We ran DFT (PBEsol) on Pb3S2Se (space group P21/m) (remark: doubtful: it relaxed to a cell whose proportions differ from the given one's by over 8%) and found that its modulus of rigidity (Hill average) is 30.90 GPa, its E_Hill is 78.58 GPa, its Voigt-Reuss-Hill Poisson ratio ν_VRH is 0.271, its longitudinal acoustic velocity (polycrystalline average) is 3.523 km s⁻¹ and its polycrystalline shear wave velocity is 1.974 km s⁻¹.

When Y3BiO4Se2 (space group Amm2) is calculated with SevenNet-l3i5 (machine-learned potential), the modulus of rigidity (Hill average) is 18.37 GPa, the E_Hill is 51.14 GPa, the Γ-point frequency of the computational cell's topmost phonon branch is 559.8 cm⁻¹, the Bi2O2Se–Y2O2Se mixing energy (I4/mmm endmembers as reference) is 6.154 meV/atom, the Voigt-Reuss-Hill Poisson ratio ν_VRH is 0.392 and the longitudinal acoustic velocity (polycrystalline average) is 4.051 km s⁻¹.

When FeCu4Pd4 (space group I4/mmm) is calculated with SevenNet-0 (machine-learned potential), the modulus of rigidity (Hill average) is 35.00 GPa, the E_Hill is 96.71 GPa, the elastic tensor component C11 is 221.0 GPa, the elastic tensor component C12 is 75.60 GPa, the elastic tensor component C13 is 112.1 GPa and the elastic tensor component C33 is 182.9 GPa.

We ran PET-MAD-S 1.6 (machine-learned potential) on Ca2Al3 (space group Fdd2) and found that its modulus of rigidity (Hill average) is 29.94 GPa, its E_Hill is 73.03 GPa, its Voigt-Reuss-Hill Poisson ratio ν_VRH is 0.220, its longitudinal acoustic velocity (polycrystalline average) is 6.186 km s⁻¹, its polycrystalline shear wave velocity is 3.708 km s⁻¹ and its Debye temperature from elastic constants is 420.1 K.

We ran EAM (force field) on Pd3Ni7 (space group P-6m2) and found that its modulus of rigidity (Hill average) is 53.84 GPa, its E_Hill is 142.8 GPa, its elastic tensor component C11 is 234.2 GPa, its elastic tensor component C12 is 121.7 GPa, its elastic tensor component C13 is 78.72 GPa and its elastic tensor component C33 is 214.7 GPa.

We ran MACE-MPA-0+D3(BJ) (machine-learned potential) on Re2S3Se (space group P-1) and found that its modulus of rigidity (Hill average) is 31.24 GPa, its E_Hill is 81.00 GPa and its Voigt-Reuss-Hill Poisson ratio ν_VRH is 0.297.

When LuClBr2 (space group C2/m) is calculated with rev-vdW-DF2, the modulus of rigidity (Hill average) is 6.53 GPa, the E_Hill is 16.61 GPa, the Γ-point frequency of the computational cell's topmost phonon branch is 248.7 cm⁻¹ and the Voigt-Reuss-Hill Poisson ratio ν_VRH is 0.273.

When AgBi3Te4 (space group I4/mmm) is calculated with MACE-MPA-0 (machine-learned potential), the modulus of rigidity (Hill average) is 13.49 GPa, the E_Hill is 36.24 GPa, the elastic tensor component C11 is 87.01 GPa, the elastic tensor component C12 is 18.36 GPa, the elastic tensor component C13 is 14.20 GPa and the elastic tensor component C33 is 79.02 GPa.

We ran PET-OMAD-S (machine-learned potential) on Sr2Ag2PBi (space group P3m1) and found that its modulus of rigidity (Hill average) is 26.87 GPa, its E_Hill is 67.12 GPa, its elastic tensor component C11 is 108.7 GPa, its elastic tensor component C12 is 45.07 GPa, its elastic tensor component C13 is 23.55 GPa and its elastic tensor component C33 is 46.01 GPa.

We ran SevenNet-l3i5 (machine-learned potential) on ZrTi3B2 (space group Cm) and found that its modulus of rigidity (Hill average) is 58.72 GPa, its E_Hill is 154.7 GPa, its Γ-point frequency of the computational cell's topmost phonon branch is 575.2 cm⁻¹, its Zr2B–Ti2B mixing energy (C2/m endmembers as reference) is 25.64 meV/atom, its Voigt-Reuss-Hill Poisson ratio ν_VRH is 0.317 and its longitudinal acoustic velocity (polycrystalline average) is 6.588 km s⁻¹.

We ran MACE-MPA-0 (machine-learned potential) on Mg3AgCu2 (space group P4/mmm) and found that its modulus of rigidity (Hill average) is 28.95 GPa, its E_Hill is 75.27 GPa, its elastic tensor component C11 is 85.86 GPa, its elastic tensor component C12 is 50.38 GPa, its elastic tensor component C13 is 55.18 GPa and its elastic tensor component C33 is 72.97 GPa.

We ran PET-OMat-S (machine-learned potential) on ZrRuAl (space group P-62m) and found that its modulus of rigidity (Hill average) is 50.75 GPa, its E_Hill is 136.6 GPa, its elastic tensor component C11 is 203.9 GPa, its elastic tensor component C12 is 126.8 GPa, its elastic tensor component C13 is 117.2 GPa and its elastic tensor component C33 is 199.6 GPa.

When Hf4SnS10 (space group C2/m) is calculated with PET-OMAD-S+D3(BJ) (machine-learned potential), the modulus of rigidity (Hill average) is 30.44 GPa, the E_Hill is 75.11 GPa and the Voigt-Reuss-Hill Poisson ratio ν_VRH is 0.234.

We ran EAM (force field) on ZrW4Mo5 (space group P4/mmm) and found that its modulus of rigidity (Hill average) is 106.8 GPa, its E_Hill is 276.9 GPa, its elastic tensor component C11 is 437.1 GPa, its elastic tensor component C12 is 176.0 GPa, its elastic tensor component C13 is 170.2 GPa and its elastic tensor component C33 is 238.0 GPa.

We ran MACE-MPA-0 (machine-learned potential) on Ta2NbC3 (space group Cmcm) and found that its modulus of rigidity (Hill average) is 206.0 GPa, its E_Hill is 520.9 GPa, its Voigt-Reuss-Hill Poisson ratio ν_VRH is 0.264, its longitudinal acoustic velocity (polycrystalline average) is 7.304 km s⁻¹, its polycrystalline shear wave velocity is 4.135 km s⁻¹ and its Debye temperature from elastic constants is 610.5 K.

When CsTlZn2Sb2 (space group P-3m1) is calculated with PET-OMat-S (machine-learned potential), the modulus of rigidity (Hill average) is 14.56 GPa, the E_Hill is 35.90 GPa, the elastic tensor component C11 is 61.14 GPa, the elastic tensor component C12 is 18.20 GPa, the elastic tensor component C13 is 10.98 GPa and the elastic tensor component C33 is 23.54 GPa.

We ran DFT (PBEsol) on Cu2CdIn2Se5 (space group Cm) and found that its modulus of rigidity (Hill average) is 20.63 GPa, its E_Hill is 55.57 GPa, its Voigt-Reuss-Hill Poisson ratio ν_VRH is 0.346, its longitudinal acoustic velocity (polycrystalline average) is 3.901 km s⁻¹, its polycrystalline shear wave velocity is 1.891 km s⁻¹ and its Debye temperature from elastic constants is 216.8 K.

We ran SevenNet-0 (machine-learned potential) on TiTaW (space group P3m1) and found that its modulus of rigidity (Hill average) is 28.12 GPa, its E_Hill is 80.57 GPa, its elastic tensor component C11 is 231.4 GPa, its elastic tensor component C12 is 184.5 GPa, its elastic tensor component C13 is 172.2 GPa and its elastic tensor component C33 is 279.5 GPa.

When NaSi5Ge (space group Cmc21) is calculated with MACE-MPA-0 (machine-learned potential) (remark: doubtful: it relaxed to a cell whose proportions differ from the given one's by over 8%), the modulus of rigidity (Hill average) is 31.97 GPa, the E_Hill is 81.81 GPa, the Γ-point frequency of the computational cell's topmost phonon branch is 349.4 cm⁻¹, the NaSi6–NaGe6 mixing energy (Cmcm endmembers as reference) is 1.991 meV/atom, the Voigt-Reuss-Hill Poisson ratio ν_VRH is 0.279 and the longitudinal acoustic velocity (polycrystalline average) is 6.077 km s⁻¹.

We ran MACE-MPA-0 (machine-learned potential) on LaAuO (space group R-3m) and found that its modulus of rigidity (Hill average) is 26.39 GPa, its E_Hill is 71.53 GPa, its elastic tensor component C11 is 115.8 GPa, its elastic tensor component C12 is 66.95 GPa, its elastic tensor component C13 is 67.80 GPa and its elastic tensor component C33 is 104.6 GPa.

When SrCaPt6Ga4 (space group P6/mmm) is calculated with DFT (r2SCAN), the modulus of rigidity (Hill average) is 71.93 GPa, the E_Hill is 185.3 GPa, the elastic tensor component C11 is 236.2 GPa, the elastic tensor component C12 is 82.05 GPa, the elastic tensor component C13 is 100.1 GPa and the elastic tensor component C33 is 285.8 GPa.

When Mg2VI6 (space group P-31m) is calculated with PET-OMat-S+D3(BJ) (machine-learned potential), the modulus of rigidity (Hill average) is 10.21 GPa, the E_Hill is 25.67 GPa, the elastic tensor component C11 is 50.29 GPa, the elastic tensor component C12 is 12.08 GPa, the elastic tensor component C13 is 6.58 GPa and the elastic tensor component C33 is 21.94 GPa.

We ran PET-OMat-S (machine-learned potential) on SrCaAu4Al2 (space group C2/m) and found that its modulus of rigidity (Hill average) is 25.03 GPa, its E_Hill is 64.76 GPa, its Γ-point frequency of the computational cell's topmost phonon branch is 285.0 cm⁻¹, its CaAu2Al–SrAu2Al mixing energy (P63/mmc endmembers as reference) is 14.08 meV/atom, its Voigt-Reuss-Hill Poisson ratio ν_VRH is 0.294 and its longitudinal acoustic velocity (polycrystalline average) is 3.146 km s⁻¹.

When BST50 (space group R3m) is calculated with DFT (r2SCAN) (remark: doubtful: two programs disagree under PBEsol), the modulus of rigidity (Hill average) is 60.43 GPa, the E_Hill is 157.0 GPa, the Voigt-Reuss-Hill Poisson ratio ν_VRH is 0.299, the longitudinal acoustic velocity (polycrystalline average) is 6.171 km s⁻¹, the polycrystalline shear wave velocity is 3.302 km s⁻¹ and the Debye temperature from elastic constants is 473.3 K.